DFT results

r²SCAN ΔSCF on r²SCAN+rVV10 geometries gives an I atom (bonded to Si; accepting an H bond from O) of intact adsorbed SiH2I2 on amorphous Al2O3 with 7.2 OH groups/nm² (coverage 0.90 per nm²) (remark: not checked against measurements; one small patch, and a learned potential made the glass; the surface is metastable, as it has a lower form; partly dissociated, with a bond stretched by over 18%; a bond of the surface opens) an I 3d5/2 binding energy minus that of I bonded to Si in gaseous SiH2I2 of -1.18 eV, an initial-state contribution to the I 3d5/2 core-level shift relative to I bonded to Si in gas-phase SiH2I2 of -0.38 eV and a final-state contribution to the I 3d5/2 core-level shift relative to I bonded to Si in gas-phase SiH2I2 of -0.80 eV.

RPBE ΔSCF on r²SCAN+rVV10 geometries predicts that an I atom (bonded to 2 Ru and Al of the surface) of reacted SiH2I2 (split into SiH (on Ru), H (on Ru), I (on Ru) and I (on Al and Ru)) on pristine RuAl(110) (coverage 1.00 per nm²) (remark: not checked against measurements; other products may be lower) has an I 3d5/2 binding energy shift relative to I bonded to Si in gas-phase SiH2I2 (work function of the adsorbate-free surface added) of -2.42 eV.

PBEsol ΔSCF on r²SCAN+rVV10 geometries gives an I atom (bonded to Hf; one of 4 alike) of intact adsorbed HfI4 on amorphous Si3N4 with 4.3 NH2 and 4.3 NH per nm² (coverage 0.86 per nm²) (remark: not checked against measurements; one small patch, and a learned potential made the glass; the surface is metastable, as it has a lower form; at best metastable, as a reacted form is lower) an I 3d5/2 binding energy minus that of I bonded to Hf in gaseous HfI4 of -3.25 eV.

HSE06 ΔSCF on r²SCAN+rVV10 geometries gives an I atom (bonded to Si of the surface) of reacted SiH2I2 (split into H2ISi (on Si) and I (on Si)) on Si(100)-p(2×2) (clean, buckled dimers) (coverage 0.85 per nm²) (remark: not checked against measurements; other products may be lower) an I 3d5/2 binding energy minus that of I bonded to Si in gaseous SiH2I2 of -1.98 eV.